[PBE] FeCrSi2 [P21]: magnetic moment = 0.32 μB per atom
[PBE] RbCaCo4P4 [P4/mmm]: magnetic moment = 0.05 μB per atom
[r2SCAN] Co3TeO6 [P-1]: magnetic moment = 0.00 μB per atom
[PBEsol] monoclinic CdMnPI [Cm, no. 8], (001) in-plane biaxial strain of -2%: magnetic moment = 0.00 μB per atom